DFT results

V₄MnIr₅ (P4/mmm) by DFT (PBEsol) → D(E) averaged from about 0.2 eV below to about 0.2 eV above E_F 1.062 states/eV per atom, spin polarization near the Fermi level 1.83 %, highest spin magnetic moment among all atomic sites 1.080 μ_B, magnetocrystalline anisotropy energy E_MCA (positive favors an easy axis) 0.036 meV/atom, MAE per unit volume (positive for easy-axis anisotropy) 0.435 MJ/m³, orbital contribution to the magnetic moment of the most magnetic element 0.017 μ_B
Ni4PdAgIn6 (P2/m) by PET-OMat-S (machine-learned potential) (remark: without LO-TO splitting) → ω_max(Γ) 238 cm⁻¹
MnFe8Ru3Pd4 (P4mm) by DFT (PBEsol) (remark: doubtful) → elastic tensor component C13 133.8 GPa, elastic tensor component C33 304.6 GPa, elastic tensor component C44 142.4 GPa, highest spin magnetic moment among all atomic sites 2.863 μ_B, Poisson's ratio from the Hill-averaged bulk and shear moduli 0.247, polycrystalline longitudinal sound velocity 5.810 km s⁻¹
Be₄CdSe₅ (P3m1) by GLLB-SC → directional harmonic mean hole mass ⟨1/m_h*⟩⁻¹ 0.604 mₑ